Simulation summary

HSE06-D3(BJ)//r2SCAN+rVV10 with a ωB97M-V cluster correction gives the etch step (*N)2(*NH)SiCl + HF(g) + HF(g) → (*N)(*NH)SiClF + *NH + HF(g) (HF breaking the Si-N back bond (to *N), with a second HF as the proton's relay) on β-Si3N4(0001) surface with 6.0 Cl atoms and 6.0 NH groups per nm² (1.50 nm² surface cell) (remark: r2SCAN+rVV10 missed its lab check on barriers; a higher saddle may lie on the way; the saddle covers only a later part of the step; the saddle covers only part of the step) a reverse barrier (from the adsorbed products) of 1.46 eV.
rev-vdW-DF2//r2SCAN+rVV10 predicts that the reaction AsH3(g) → AsH2* + H* (dissociative adsorption; AsH2 goes to the In atom and H to the P atom) at two bonded surface atoms (bare In and bare P) on clean InP(111)A-2×2 (1.80 nm² cell) (remark: not checked against measurements) has an adsorption energy before reaction (negative if bound) of -0.30 eV and a reaction energy (from the separated reactants to the product) of -0.70 eV.
r2SCAN on r2SCAN+rVV10 geometries gives an O atom (bonded to H and C, and to La of the surface; accepting 2 H bonds from O, donating an H bond to O) of intact adsorbed iPrOH on hydroxylated hexagonal La2O3(0001), with 10.0 OH per nm² (coverage 0.83 per nm²) (remark: one of several forms of this termination; the surface is metastable, as it has a lower form) a Bader charge of O (ground state) of -1.28 e.
DD-r2SCAN predicts that a substitutional W impurity in diamond (carbon) (total spin moment of 1 μB in the -1 charge state and 0 μB in the -2 charge state, with a metastable structure in the -1 charge state) has a mass-weighted displacement ΔQ between the charge states (-1/-2) of 1.66 amu^½ Å and a largest displacement of an atom between the charge states (-1/-2) of 0.11 Å.
RPBE//rev-vdW-DF2 gives the conversion of adsorbed NH3 and adsorbed fluorine into adsorbed NH2 and adsorbed HF on Co/Si-terminated CoSi2(110) (remark: not checked against measurements) a reaction energy (each species adsorbed separately) of 0.95 eV.
ωB97M-V/C-PCM//B3LYP-D4 with no outer waters and a literature proton hydration energy gives the dissociation of [Hg(C3H4N2)(H2O)5]²⁺ into [Hg(C3H4N2)(OH)(H2O)]⁺, H⁺ and 3 H2O in water (ligand, in any protonation state: pyrazole) (remark: the same calculation in ωB97M-V/SMD missed its lab check) a pKa at 25 °C of -3.1.
HISS predicts that Cu on Zn's site next to a vacancy of O in wurtzite ZnO in P63mc (net spin 1 μB at charge 0 and 0 μB at charge -1) (remark: one charge is never the lowest (negative U); this method missed its lab check) has a transition level above valence band (0/-1) of 2.38 eV and a transition level below conduction band (0/-1) of 1.08 eV.
r2SCAN gives the 19 O atoms (those within 4 Å of the defect) at an O vacancy holding two H (charge 0; as two H on metals; the missing O was bonded to 3 In and 1 Zn; nearest metals In at 2.0 Å, In at 2.1 Å, Zn at 2.5 Å, In at 2.6 Å and Zn at 3.2 Å) in amorphous In-Ga-Zn oxide (In:Ga:Zn = 2:1:3) (remark: not checked against measurements; a learned potential made the glass) a mean initial-state O 1s binding-energy shift (relative to the same atoms without the defect) of 0.07 eV.
LAK ΔSCF on r2SCAN geometries predicts that an O atom (of a hydroxyl; neighbours In at 2.18 Å (which has 6 O), In at 2.19 Å (6 O); H at 0.970 Å; 0.97 Å from the defect) at interstitial H (charge +1; as a hydroxyl; nearest metals In at 2.7 Å, In at 2.8 Å, Zn at 2.9 Å, Zn at 2.9 Å and Ga at 3.1 Å) in amorphous In-Ga-Zn-O (In:Ga:Zn = 1:1:2) (remark: a learned potential made the glass; without the cell's charged background, about 0.2 eV higher per unit of positive charge) has a core-level O 1s binding-energy shift (relative to its element's mean in the defect-free film) of 1.14 eV.
r2SCAN gives the recoil ejection of O from the surface of initially bare TiN(100) surface with N replaced by 2 O (8.4 per nm²) (O knocked outward at 0° to the surface normal, starting 0.21 Å below the highest atom, 3 O-Ti bonds to the substrate, 0.71 nm² supercell at 0 K) a mean length of its O-Ti bonds to the surface (before the kick) of 2.00 Å, a Bader charge of the kicked O (before the kick) of -1.23 e and a mean Bader charge of the Ti bonded to it (before the kick) of 1.95 e.
G0W0@ωB97X-D3(BJ)//ωB97X-D3(BJ) gives gaseous IrI (name: iridium monoiodide) (remark: not checked against measurements) a binding energy of occupied level 7 (counted from the highest, with levels of like energy grouped) of 9.9 eV, a binding energy of occupied level 8 (counted from the highest, with levels of like energy grouped) of 9.9 eV, a binding energy of occupied level 9 (counted from the highest, with levels of like energy grouped) of 10.5 eV, a binding energy of occupied level 10 (counted from the highest, with levels of like energy grouped) of 10.5 eV, a binding energy of occupied level 11 (counted from the highest, with levels of like energy grouped) of 11.1 eV and a binding energy of occupied level 12 (counted from the highest, with levels of like energy grouped) of 11.5 eV.
RPBE//rev-vdW-DF2 predicts that AlH2(CH2CHCH2)(ads) on Ni2Al3(10-11) with Al termination (remark: the same calculation in rev-vdW-DF2 missed its lab check on binding energies) has a harmonic free energy of adsorption at 10 Pa (200 °C) of -0.30 eV, a harmonic free energy of adsorption at 10 Pa (300 °C) of 0.01 eV and a harmonic free energy of adsorption at 10 Pa (400 °C) of 0.31 eV.
r2SCAN gives an O atom (bonded to 1 In and 2 Ga; 3.78 Å from the defect) at an O vacancy (charge +2; the missing O was bonded to 3 Ga; nearest metals Ga at 2.4 Å, Ga at 2.8 Å, Ga at 2.9 Å, Ga at 3.2 Å and Ga at 3.3 Å) in amorphous In-Ga-Zn-O (In:Ga:Zn = 1:4:1) (remark: not checked against measurements; a learned potential made the glass; includes a lasting rearrangement of the glass; without the cell's charged background, about 0.2 eV higher per unit of positive charge; with the core hole its sign may differ) an initial-state O 1s binding-energy shift (relative to its element's mean in the defect-free film) of 0.39 eV and an initial-state O 1s binding-energy shift (relative to the same atom without the defect) of -0.09 eV.
optB86b-vdW on r2SCAN geometries predicts that Zr on Al's site in Al3Sc in Pm-3m (rich limits set by the pure elements or spontaneous vacancies, ignoring other compounds) (remark: not checked against measurements) has a solution energy (Al-rich, Zr from bulk Zr) of 1.08 eV and a solution energy (Sc-rich, Zr from bulk Zr) of 0.44 eV.
harmonic transition-state theory on rev-vdW-DF2 predicts that the reaction Rh(cod)(Cp)* → Rh(cyclo[CH2CH2CHCHCH2CHCHCH])(Cp)* + H* on Rh(211) precovered with 7.3 CO per nm² (1.78 nm² cell, cod: 1,5-cyclooctadiene) (remark: this method missed its lab check on clean surfaces' barriers; an adsorbate's ring lies on the surface, and has nearly left its metal; the barrier may be far too high, as the path may not begin at the reactant's lowest pose; may be too fast, as any rise to the separated fragments isn't counted) has a log10 of the forward rate constant in s⁻¹ (200 °C) of 5.5, a log10 of the forward rate constant in s⁻¹ (300 °C) of 6.7 and a log10 of the forward rate constant in s⁻¹ (400 °C) of 7.6.
RPBE//rev-vdW-DF2 gives NH2 on CN-precovered Ir(111) (6.8 CN/nm²) (surface cell area 1.03 nm²) (remark: the same calculation in rev-vdW-DF2 missed its lab check on clean surfaces; the search may have missed a lower arrangement of the layer) a formation energy (against NH3(g) and H2(g)) of 0.18 eV and a change in adsorption energy from the clean surface (positive if weaker) of 0.10 eV.
binary-encounter-Bethe (BEB) theory on G0W0 levels//ωB97X-D3(BJ) gives gaseous HfCl(NH2)2 (name: diamidochlorohafnium) (remark: not checked against measurements) a total electron-impact ionization cross section at 8 eV of 0.337 Å², a total electron-impact ionization cross section at 10 eV of 0.753 Å², a total electron-impact ionization cross section at 12 eV of 1.61 Å², a total electron-impact ionization cross section at 15 eV of 3.69 Å², a total electron-impact ionization cross section at 20 eV of 6.95 Å² and a total electron-impact ionization cross section at 30 eV of 11.0 Å².
r2SCAN+rVV10 gives a C atom (in CH2O; bonded to 2 H and O, and to Si of the surface) of reacted HCHO (inserted into a surface Si-Si bond) on Si(100)-(2×1) with every dimer capped by one OH and one H, the OH groups aligned on one side of the row (adsorbate coverage of 0.85 per nm²) (remark: the surface is metastable, as it has a lower form; other products may be lower) a shortest bond length C-H of 1.09 Å, a longest bond length C-H of 1.10 Å, a bond length C-O of 1.42 Å, a bond length C-Si (to the surface) of 1.92 Å and a height above the adsorbate-free surface's top heavy atom of 0.0 Å.
HSE06 on r2SCAN geometries gives an In atom (bonded to 6 O; to 5 O without the defect; 3.62 Å from the defect) at an O vacancy holding two H (charge +2; as one H on metal and a hydroxyl; the missing O was bonded to 3 In and 1 Zn; nearest metals Zn at 1.7 Å, In at 2.0 Å, In at 2.6 Å, In at 3.0 Å and In at 3.6 Å) in amorphous In-Zn-O with In:Zn = 1:3 (remark: such values missed their lab check, which had only other elements; a learned potential made the glass) a quadrupole coupling C_Q of ¹¹⁵In of -220 MHz.
r2SCAN on HSE06 geometries predicts that C on Al's site next to Zr on Al's site in alpha-Al2O3 in R-3c (charge -1, spin 1/2, about C1 symmetry, nucleus: O with 1 C at 1.28 Å and 3 Al at 1.90 to 2.23 Å, 1.28 Å from the atom with the most spin) (remark: this charge is never the stable one; in a test radical the isotropic part was over 25% off the all-electron value) has an isotropic ¹⁷O hyperfine coupling a of -18.8 MHz and an axial ¹⁷O hyperfine coupling b (A∥ = a + 2b) of -14.7 MHz.
r2SCAN+rVV10//rev-vdW-DF2 gives the reaction SiH3Cl* → SiH2Cl* + H* on Si-terminated tetragonal MoSi2(112) precovered with 4.0 N(CH3)2 per nm² (surface cell area 1.24 nm²) (remark: the same calculation in rev-vdW-DF2 missed its lab check on clean surfaces' barriers; it binds differently on the clean surface) an energy of the transition state less that on the clean surface, both relative to the gas of 0.38 eV.
r2SCAN predicts that tetragonal (P42/nmc) ZrO2 with Nd on 6.25% of the cation sites and compensating vacancies on 1.56% of the O sites (clamped to the polar phase's (111) plane at +2% biaxial strain, in its own lowest orientation, one quasi-random Zr30Nd2O63 cell) (remark: the same calculation in r2SCAN+rVV10 missed its lab check; the tetragonal cell is distorted, and is tetragonal only on average) has an energy relative to the polar Pca21 film of -11.5 meV per formula unit.
r2SCAN gives an O atom (of a hydroxyl; neighbours Zn at 1.97 Å (which has 4 O), Zn at 2.01 Å (4 O), Zn at 2.02 Å (4 O); H at 1.032 Å; 1.03 Å from the defect) at interstitial H (charge +1; as a hydroxyl; nearest metals Zn at 2.3 Å, Zn at 2.3 Å, Zn at 2.6 Å, Zn at 2.6 Å and Zn at 2.7 Å) in amorphous In-Zn-O with In:Zn = 1:5 (remark: not checked against measurements; a learned potential made the glass; without the cell's charged background, about 0.2 eV higher per unit of positive charge; with the core hole its sign may differ) an initial-state O 1s binding-energy shift (relative to its element's mean in the defect-free film) of 0.37 eV and an initial-state O 1s binding-energy shift (relative to the same atom without the defect) of 0.72 eV.
RPBE predicts that a single Mn atom adsorbed on the Cu(111) surface at a biaxial tensile strain of 3% (remark: the same calculation in r2SCAN+rVV10 missed its lab check on metal adatoms) has an adsorption energy from the free atom (negative if bound) of -1.999 eV.
r2SCAN predicts that an unsupported nanowire of diameter 1.51 nm with its axis along [001], made of orthorhombic nickel monosilicide (NiSi) in #62 (84-atom Ni42Si42 repeat unit) (remark: partly reconstructed from the ideal cut) has a mean change in bond length on relaxing from the ideal cut of 0.4 % and a largest distance between nuclei across the wire of 14.2 Å.
HSE06 on r2SCAN geometries gives an In atom (with a share of the trapped electrons; neighbours O at 2.12, 2.18, 2.25 and 2.54 Å; nearest metal Zn at 3.33 Å; 2.82 Å from the defect) at interstitial H (charge -1; as a hydroxyl; nearest metals Ga at 2.3 Å, In at 2.7 Å, In at 2.8 Å, In at 3.1 Å and Ga at 3.2 Å) in amorphous In-Ga-Zn oxide (In:Ga:Zn = 2:3:1) (remark: such values missed their lab check, which had only other elements; a learned potential made the glass; it may ionize in a larger cell; metals trap two of the electrons, and in HSE06 such forms are almost never as stable as charge +1; the sign means little, as η is near 1) a quadrupole coupling C_Q of ¹¹⁵In of 222 MHz and a field-gradient asymmetry η of 0.97.
r2SCAN+rVV10 on rescaled rev-vdW-DF2 geometries predicts that nitrogen in-diffusion at the Si/Ti-terminated C54-TiSi2(131) surface (axes a < b < c, the most weakly bound atom of an adsorbed layer of 5.4 N atoms/nm² (4 per cell), with the others left on the surface, from its most stable site up to 2.15 Å deep to that 2.15 to 4.3 Å deep) (remark: not checked against measurements; metastable, as a structure with a displaced host atom lies lower) has an overall barrier (without zero-point energy) of 2.15 eV.
r2SCAN predicts that InP (F-43m) with a substitutional thallium concentration of 1.2×10²¹ cm⁻³ (6.25% of the indium sublattice) (periodically repeated neutral impurity, at the pure host's r2SCAN+rVV10 lattice constants, SOC not included) (remark: not checked against measurements) has a shift of the valence band edge on doping (aligned at the host's cores) of 0.029 eV, a spectral weight kept by the valence band edge of 99 %, a share of the valence band edge on Tl of 1.9 %, a shift of the conduction band edge on doping (aligned at the host's cores) of -0.084 eV, a spectral weight kept by the conduction band edge of 98 % and a share of the conduction band edge on Tl of 5.3 %.
BEEF-vdW on rescaled rev-vdW-DF2 geometries predicts that Ta in place of one Ni atom 5.2 Å below the ferromagnetic Ni(100) surface (remark: the same calculation in rev-vdW-DF2 missed its lab check on pure metals) has a substitution energy (Ta taken from solid Ta, Ni returned to ferromagnetic solid Ni) of -0.90 eV.
r2SCAN predicts that sulfur-doped GaSb (F-43m) with a dopant concentration of 2.7×10²⁰ atoms/cm³ (1.56% of the antimony replaced) (periodically repeated neutral impurity, at the pure host's r2SCAN+rVV10 lattice constants, SOC not included) (remark: not checked against measurements; the conduction band edge is ill-defined) has a shift on doping of the lowest level into which the conduction band edge splits of -0.311 eV, a spectral weight of the lowest level into which the conduction band edge splits of 45 %, a shift on doping of the second-lowest level into which the conduction band edge splits of 0.090 eV and a spectral weight of the second-lowest level into which the conduction band edge splits of 47 %.
r2SCAN+rVV10 predicts that perovskite CaTiO3 with 1 Mg for Ti and 1 W for Ti in 8 formula units (lowest arrangement found, stress-free, space group P1) (remark: not checked against measurements) has a mean bond length of Ca of 2.459 Å, a shortest bond of Ca of 2.264 Å, an effective coordination number of Ca of 7.5, a largest displacement of Ca from its ideal site of 0.34 Å, a mean bond length of Ti of 1.951 Å and a shortest bond of Ti of 1.865 Å.
LDA gives perovskite SrTiO3:Na,Nb (2 Na_Sr + 2 Nb_Ti per 8 f.u.) (single SQS, zero stress, space group Cm, pseudocubic a ≤ b ≤ c) (remark: not checked against measurements; functionals give different space groups; the cell is polar, so this may be a frozen ferroelectric's response; omits the quantum motion that keeps real SrTiO3 non-polar; includes local shifts around the defects) an ionic polarization from formal charges of 12.7 μC/cm².